Simulation summary

Crystal & Symmetry & Theory & Bulk elastic modulus [GPa] & experiment \\
\hline
PdPtSe2 & Pmmm & r2SCAN & 101 & - \\
double perovskite Ba2CdWO6 & Fm-3m & r²SCAN+U & 134 & - \\
AlBeNi$_2$ & Fm$\bar{3}$m & r2SCAN & 182 & - \\
Gd2Cu2Cd & P4/mbm & r2SCAN & 71 & - \\
chromium orthovanadate-III & - & r²SCAN+U & 109 & bulk modulus = 63 GPa (CrVO4-type) \\
Br$_2$ClI$_3$ & Cmcm & r²SCAN+rVV10 & 12 & - \\
BaMg4Ge2 & P42/mnm & PBE & 42 & - \\
InIrLiNb & F$\bar{4}$3m & r2SCAN & 167 & - \\
BBa$_3$O$_3$P & P6$_3$/mmc & r²SCAN+rVV10 & 51 & - \\
CoHgSeZr$_6$ & P$\bar{6}$ & r2SCAN & 118 & - \\
CsHgInF6 & Pmmm & r²SCAN+rVV10 & 33 & - \\
ScTiW2B6 & I41md & r2SCAN & 286 & - \\